Calculated properties

Q: What does ωB97X-D3(BJ) give for the reactant adduct in the vapor-phase protolysis step Nb(OH)2F3 + H2O → Nb(OH)3F2 + HF (calculated as a singlet)?
A: The interatomic distance R(Nb-F) for the bond cleaved during the reaction is 1.89 Å, the Nb-F Mayer bond order (bond broken by the reaction) is 0.87, the interatomic distance R(H-O) for the bond cleaved during the reaction is 0.97 Å, the H-O Mayer bond order (bond broken by the reaction) is 0.95, the r_Nb–O (bond formed during the reaction) is 2.35 Å and the Mayer bond order (MBO) of the Nb–O bond created during the reaction is 0.33.